Simulation summary

formula, symmetry, system, theory, remark, electron effective mass [mₑ]
AlKO2, "Pbca, orthorhombic", -, r²SCAN+rVV10, -, 0.43
Sr2Ta2O7, Cmc21, +3% biaxial strain in the (001) plane, TASK, -, 0.91
La4Cu4O4SSe3, P4mm, -0.8% uniaxial strain along [110], hybrid DFT (HSE06), -, 0.49
C2H7N3O2, "P-1, triclinic", -, r²SCAN+rVV10, -, 3.16
Ge2H4O2SSe, "Pc, monoclinic", -, HSE06+D3, -, 0.69
Na2InBiCl6, R3, -, DFT (LDA), -, 1.49
BaCO3, Pmmn, -, LAK, doubtful, 1.61
ordered Mg2TeI1.5Br0.5, "Cm, monoclinic", -, HSE06+D3(BJ), doubtful, 0.33
ZnIn4P4Se, R3m, -, DFT-PBEsol, -, 0.05
SeO3, Cmcm, -, r²SCAN+D3(BJ), -, 0.68
ZnAs2Te, "R3m, rhombohedral", (0001)-plane biaxial strain: +1%, HSE06+D3, doubtful, 0.23
Pt5O8, "F-43m, cubic", -, r²SCAN+rVV10, doubtful: the gap is so narrow that the bands may be inverted, 1.02